First-principles data

SnSb2O6 [P-31m]; r2SCAN with spin–orbit coupling; spin splitting ΔE_VB 0.00 meV; valence-band spin-splitting coefficient α 0.00 eV Å; spin-orbit-induced spin splitting in the conduction band 0.00 meV; spin-splitting coefficient α_CB 0.00 eV Å
KUSbO6 [Ima2]; r2SCAN with spin–orbit coupling; spin splitting ΔE_VB 0.00 meV; spin-orbit-induced spin splitting in the conduction band 2 meV
orthorhombic WK3N3 [Cmcm]; r2SCAN with spin–orbit coupling; spin splitting ΔE_VB 0.00 meV; valence-band spin-splitting coefficient α 0.00 eV Å; spin-orbit-induced spin splitting in the conduction band 0.00 meV; spin-splitting coefficient α_CB 0.00 eV Å
tetragonal Ba8P4OF2 [I4/mmm]; r2SCAN with spin–orbit coupling; spin splitting ΔE_VB 0.00 meV; valence-band spin-splitting coefficient α 0.00 eV Å; spin-orbit-induced spin splitting in the conduction band 0.00 meV; spin-splitting coefficient α_CB 0.00 eV Å
triclinic C15H13ClN4O4 [P-1]; r2SCAN with spin–orbit coupling; spin splitting ΔE_VB 0.00 meV; valence-band spin-splitting coefficient α 0.00 eV Å; spin-orbit-induced spin splitting in the conduction band 0.00 meV; spin-splitting coefficient α_CB 0.00 eV Å
C16H12N2O5Pb [C2/c]; r2SCAN with spin–orbit coupling; spin splitting ΔE_VB 0.00 meV; valence-band spin-splitting coefficient α 0.00 eV Å; spin-orbit-induced spin splitting in the conduction band 0.00 meV; spin-splitting coefficient α_CB 0.00 eV Å
triclinic TaH6C2O2Br3 [P-1]; r2SCAN with spin–orbit coupling; spin splitting ΔE_VB 0.00 meV; valence-band spin-splitting coefficient α 0.00 eV Å; spin-orbit-induced spin splitting in the conduction band 0.00 meV; spin-splitting coefficient α_CB 0.00 eV Å
triclinic CsAs2Se4 [P-1]; r2SCAN with spin–orbit coupling; spin splitting ΔE_VB 0.00 meV; valence-band spin-splitting coefficient α 0.00 eV Å; spin-orbit-induced spin splitting in the conduction band 0.00 meV; spin-splitting coefficient α_CB 0.00 eV Å
monoclinic RbGeH [P2_1/m]; r2SCAN with spin–orbit coupling; spin splitting ΔE_VB 0.00 meV; valence-band spin-splitting coefficient α 0.00 eV Å; spin-orbit-induced spin splitting in the conduction band 0.00 meV; spin-splitting coefficient α_CB 0.00 eV Å
CdZnTiO4 [Cmcm]; r2SCAN with spin–orbit coupling; spin splitting ΔE_VB 0.00 meV; valence-band spin-splitting coefficient α 0.00 eV Å; spin-orbit-induced spin splitting in the conduction band 0.00 meV; spin-splitting coefficient α_CB 0.00 eV Å
orthorhombic PaNaOS2 [Cmcm]; r2SCAN with spin–orbit coupling; spin splitting ΔE_VB 0.00 meV; valence-band spin-splitting coefficient α 0.00 eV Å; spin-orbit-induced spin splitting in the conduction band 0.00 meV; spin-splitting coefficient α_CB 0.00 eV Å
orthorhombic C9H19AlN2 [Pmmn]; r2SCAN with spin–orbit coupling; spin splitting ΔE_VB 0.00 meV; valence-band spin-splitting coefficient α 0.00 eV Å; spin-orbit-induced spin splitting in the conduction band 0.00 meV; spin-splitting coefficient α_CB 0.00 eV Å
monoclinic HfCaNa2S4 [P2/m]; r2SCAN with spin–orbit coupling; spin splitting ΔE_VB 0.00 meV; valence-band spin-splitting coefficient α 0.00 eV Å; spin-orbit-induced spin splitting in the conduction band 0.00 meV; spin-splitting coefficient α_CB 0.00 eV Å
orthorhombic Na2LuWO8P [Ibca]; r2SCAN with spin–orbit coupling; spin splitting ΔE_VB 0.00 meV; valence-band spin-splitting coefficient α 0.00 eV Å; spin-orbit-induced spin splitting in the conduction band 0.00 meV; spin-splitting coefficient α_CB 0.00 eV Å
orthorhombic C4H14F5N2Sc [Ibam]; r2SCAN with spin–orbit coupling; spin splitting ΔE_VB 0.00 meV; valence-band spin-splitting coefficient α 0.00 eV Å; spin-orbit-induced spin splitting in the conduction band 0.00 meV; spin-splitting coefficient α_CB 0.00 eV Å
YInSnBr6 [P312]; r2SCAN with spin–orbit coupling; spin splitting ΔE_VB 44 meV; valence-band spin-splitting coefficient α 0.29 eV Å; spin-orbit-induced spin splitting in the conduction band 170 meV
CsNaAl2Br8 [R-3]; r2SCAN with spin–orbit coupling; spin splitting ΔE_VB 0.00 meV; valence-band spin-splitting coefficient α 0.00 eV Å; spin-orbit-induced spin splitting in the conduction band 0.00 meV; spin-splitting coefficient α_CB 0.00 eV Å
monoclinic C9H13NO2S [P2_1]; r2SCAN with spin–orbit coupling; spin splitting ΔE_VB 0.00 meV; spin-orbit-induced spin splitting in the conduction band 0.00 meV
Li2Ba4Cd3P6 [Cmcm]; r2SCAN with spin–orbit coupling; spin splitting ΔE_VB 0.00 meV; valence-band spin-splitting coefficient α 0.00 eV Å; spin-orbit-induced spin splitting in the conduction band 0.00 meV; spin-splitting coefficient α_CB 0.00 eV Å
monoclinic V3RhO9 [C2/c]; r2SCAN with spin–orbit coupling; spin splitting ΔE_VB 0.00 meV; valence-band spin-splitting coefficient α 0.00 eV Å; spin-orbit-induced spin splitting in the conduction band 0.00 meV; spin-splitting coefficient α_CB 0.00 eV Å
CaLa2Te4 [I-42d]; r2SCAN with spin–orbit coupling; spin splitting ΔE_VB 0.00 meV; spin-orbit-induced spin splitting in the conduction band 0.00 meV; spin-splitting coefficient α_CB 0.07 eV Å
KAs2F7 [P21/c]; r2SCAN with spin–orbit coupling; spin splitting ΔE_VB 0.00 meV; valence-band spin-splitting coefficient α 0.00 eV Å; spin-orbit-induced spin splitting in the conduction band 0.00 meV; spin-splitting coefficient α_CB 0.00 eV Å
monoclinic C10H24Br2GeP2 [C2/c]; r2SCAN with spin–orbit coupling; spin splitting ΔE_VB 0.00 meV; valence-band spin-splitting coefficient α 0.00 eV Å; spin-orbit-induced spin splitting in the conduction band 0.00 meV; spin-splitting coefficient α_CB 0.00 eV Å
monoclinic TiAl10Ba3O20 [C2/m]; r2SCAN with spin–orbit coupling; spin splitting ΔE_VB 0.00 meV; valence-band spin-splitting coefficient α 0.00 eV Å; spin-orbit-induced spin splitting in the conduction band 0.00 meV; spin-splitting coefficient α_CB 0.00 eV Å
Cs2SrH2Cl2 [I4/mmm]; r2SCAN with spin–orbit coupling; spin splitting ΔE_VB 0.00 meV; valence-band spin-splitting coefficient α 0.00 eV Å; spin-orbit-induced spin splitting in the conduction band 0.00 meV; spin-splitting coefficient α_CB 0.00 eV Å
trigonal Y2H2IBr3 [P3m1]; r2SCAN with spin–orbit coupling; spin splitting ΔE_VB 0.00 meV; spin-orbit-induced spin splitting in the conduction band 8 meV
C17H16O2 [P21]; r2SCAN with spin–orbit coupling; spin splitting ΔE_VB 0.00 meV; spin-orbit-induced spin splitting in the conduction band 0.00 meV
tetragonal Bi2PtFeHf2 [I-42d]; r2SCAN with spin–orbit coupling; spin splitting ΔE_VB 0.00 meV; valence-band spin-splitting coefficient α 0.06 eV Å; spin-orbit-induced spin splitting in the conduction band 0.00 meV; spin-splitting coefficient α_CB 0.12 eV Å
Mg5TiO4(BO3)2 [Pmc21]; r2SCAN with spin–orbit coupling; spin splitting ΔE_VB 0.00 meV; spin-orbit-induced spin splitting in the conduction band 1 meV
monoclinic SnMg2CaCl8 [P2/m]; r2SCAN with spin–orbit coupling; spin splitting ΔE_VB 0.00 meV; valence-band spin-splitting coefficient α 0.00 eV Å; spin-orbit-induced spin splitting in the conduction band 0.00 meV; spin-splitting coefficient α_CB 0.00 eV Å
Ruddlesden–Popper Ti3La2Na2O10; r2SCAN with spin–orbit coupling; spin splitting ΔE_VB 0.00 meV; valence-band spin-splitting coefficient α 0.00 eV Å; spin-orbit-induced spin splitting in the conduction band 0.00 meV; spin-splitting coefficient α_CB 0.00 eV Å
Pb2MgWO6 [Pnma]; r2SCAN with spin–orbit coupling; spin splitting ΔE_VB 0.00 meV; valence-band spin-splitting coefficient α 0.00 eV Å; spin-orbit-induced spin splitting in the conduction band 0.00 meV; spin-splitting coefficient α_CB 0.00 eV Å